When the transition state of the gas-phase reaction MoOF4 + SiH(OSiH3)3 → MoO(Si(OSiH3)3)F3 + HF (singlet path; second reactant: a molecular model of a hydride; surface modeled: silica) is calculated with ωB97X-D3(BJ) (remark: another of the model's groups binds in the highest saddle, which may lie too low), the absolute value of the imaginary frequency is 1029 cm^-1, the internuclear distance R(Mo–H) of the additional bond between the two reactant fragments is 1.91 Å, the Mayer bond order of the additional Mo–H bond between the two reactants is 0.28, the internuclear distance R(Mo–O) of the additional bond between the two reactant fragments is 2.32 Å, the Mayer bond order of the additional Mo–O bond between the two reactants is 0.25 and the Hirshfeld charge of the first reactant fragment is -0.24 e.

We ran ωB97X-D3(BJ) on the transition state of the gas-phase protolysis RhCl(PF3)2 + N2H4 → Rh(NH2NH)(PF3)2 + HCl (singlet path, step 1 of 2) and found that its absolute value of the imaginary frequency is 48 cm^-1, its internuclear distance R(Cl–H) of the additional bond between the two reactant fragments is 2.07 Å, its Mayer bond order of the additional Cl–H bond between the two reactants is 0.21 and its Hirshfeld charge of the first reactant fragment is -0.33 e.

When the TiCl4 + Al(C2H5)3 → Ti(C2H5)Cl3 + Al(C2H5)2Cl TS (ligand exchange, gas phase) (singlet path, step 2 of 2) is calculated with ωB97X-D3(BJ), the absolute value of the imaginary frequency is 56 cm^-1 and the Hirshfeld charge of the first reactant fragment is -0.19 e.

We ran ωB97X-D3(BJ) on the transition state of the gas-phase reaction Ru(cyclo[CHCHCHCHN])(EtCp) + Si(OH)(NH2)3 → Ru(OSi(NH2)3)(EtCp) + cyclo[CHCHCHCHNH] (singlet path; second reactant: a molecular model of a silanol on nitride; surface modeled: silicon nitride) (remark: another of the model's groups binds in the highest saddle, which may lie too low) and found that its absolute value of the imaginary frequency is 976 cm^-1, its internuclear distance R(Ru–N) of the additional bond between the two reactant fragments is 2.19 Å, its Mayer bond order of the additional Ru–N bond between the two reactants is 0.41 and its Hirshfeld charge of the first reactant fragment is -0.01 e.

We ran ωB97X-D3(BJ) on the transition state of the gas-phase abstraction Rh(EtCp)(chd) + H → Rh(cyclo[C(CH2CH2)CHCHCHCH])(chd) + H2 (doublet path; chd: 1,3-cyclohexadiene) and found that its absolute value of the imaginary frequency is 1340 cm^-1, its Hirshfeld charge of the first reactant fragment is 0.04 e and its total spin population on the atoms of the first reactant is 0.62.

We ran ωB97X-D3(BJ) on the first-order saddle point along the gas-phase oxidative-addition pathway from IrCl(CO)3 + H2O to IrH(OH)Cl(CO)3 (singlet path) and found that its absolute value of the imaginary frequency is 1403 cm^-1 and its Hirshfeld charge of the first reactant fragment is 0.08 e.

We ran ωB97X-D3(BJ) on the transition state of the gas-phase protolysis Ru(C2H5)Cp(CO)2 + CH3OH → Ru(CH3O)Cp(CO)2 + C2H6 (singlet path) and found that its absolute value of the imaginary frequency is 1031 cm^-1, its internuclear distance R(Ru–H) of the additional bond between the two reactant fragments is 1.86 Å, its Mayer bond order of the additional Ru–H bond between the two reactants is 0.17 and its Hirshfeld charge of the first reactant fragment is 0.20 e.

When the RhCl(PF3)2 + Zn(C2H5)2 → Rh(C2H5)(PF3)2 + Zn(C2H5)Cl TS (ligand exchange, gas phase) (singlet path) is calculated with ωB97X-D3(BJ), the absolute value of the imaginary frequency is 36 cm^-1, the internuclear distance R(Rh–C) of the additional bond between the two reactant fragments is 2.53 Å, the Mayer bond order of the additional Rh–C bond between the two reactants is 0.24, the internuclear distance R(Rh–H) of the additional bond between the two reactant fragments is 1.96 Å, the Mayer bond order of the additional Rh–H bond between the two reactants is 0.17 and the Hirshfeld charge of the first reactant fragment is 0.07 e.

When the transition state of the gas-phase ligand exchange CrO2Cl2 + Si2H6 → CrH(O)2Cl + SiH3SiH2Cl (singlet path) is calculated with ωB97X-D3(BJ), the absolute value of the imaginary frequency is 200 cm^-1, the internuclear distance R(Cr–Si) of the additional bond between the two reactant fragments is 3.01 Å, the Mayer bond order of the additional Cr–Si bond between the two reactants is 0.20 and the Hirshfeld charge of the first reactant fragment is -0.12 e.

We ran ωB97X-D3(BJ) on the transition state of the gas-phase protolysis Ir(Me-amd)(CO)2 + N2H4 → Ir(NH2NH)(CO)2 + HMe-amd (singlet path; HMe-amd: N,N'-dimethylacetamidine, Me-amd: N,N'-dimethylacetamidinate) and found that its absolute value of the imaginary frequency is 1082 cm^-1 and its Hirshfeld charge of the first reactant fragment is -0.04 e.

We ran ωB97X-D3(BJ) on the transition state of the gas-phase abstraction Ir(EtCp)(cod) + H → Ir(cyclo[C(CHCH3)CHCHCHCH])(cod) + H2 (doublet path; cod: 1,5-cyclooctadiene) and found that its absolute value of the imaginary frequency is 1396 cm^-1, its Hirshfeld charge of the first reactant fragment is 0.04 e and its total spin population on the atoms of the first reactant is 0.51.

We ran ωB97X-D3(BJ) on the transition state of the gas-phase oxidative addition Mo(CH2CHCH2)Cp(CO) + SiH2Cl2 → MoH(CH2CHCH2)(SiHCl2)Cp(CO) (singlet path, step 2 of 2) and found that its absolute value of the imaginary frequency is 544 cm^-1 and its Hirshfeld charge of the first reactant fragment is 0.01 e.

We ran ωB97X-D3(BJ) on the transition state of the gas-phase oxidative addition Ir(acac)(CO)2 + CH4 → IrH(acac)(CH3)(CO)2 (singlet path; acac: acetylacetonate) and found that its absolute value of the imaginary frequency is 973 cm^-1 and its Hirshfeld charge of the first reactant fragment is -0.03 e.

When the TS of HfI4(g) + Si(NH2)4(g) → Hf(NHSi(NH2)3)I3(g) + HI(g) (singlet path; second reactant: a molecular model of an amino group; surface modeled: silicon nitride) is calculated with ωB97X-D3(BJ) (remark: another of the model's groups binds in the highest saddle, which may lie too low), the absolute value of the imaginary frequency is 394 cm^-1, the internuclear distance R(Hf–N) of the additional bond between the two reactant fragments is 2.34 Å, the Mayer bond order of the additional Hf–N bond between the two reactants is 0.52 and the Hirshfeld charge of the first reactant fragment is -0.10 e.

When the WOCl4 + Si2H6 → WH(O)Cl3 + SiH3SiH2Cl TS (ligand exchange, gas phase) (singlet path) is calculated with ωB97X-D3(BJ), the absolute value of the imaginary frequency is 139 cm^-1, the internuclear distance R(W–Si) of the additional bond between the two reactant fragments is 3.12 Å, the Mayer bond order of the additional W–Si bond between the two reactants is 0.19 and the Hirshfeld charge of the first reactant fragment is -0.01 e.

When the transition state of the gas-phase reaction Hf(CH3)2Cp2 + SiH(NH2)3 → HfH(CH3)Cp2 + Si(CH3)(NH2)3 (singlet path; second reactant: a molecular model of a hydride on nitride; surface modeled: silicon nitride) is calculated with ωB97X-D3(BJ), the absolute value of the imaginary frequency is 66 cm^-1, the internuclear distance R(Hf–Si) of the additional bond between the two reactant fragments is 3.28 Å, the Mayer bond order of the additional Hf–Si bond between the two reactants is 0.24 and the Hirshfeld charge of the first reactant fragment is 0.19 e.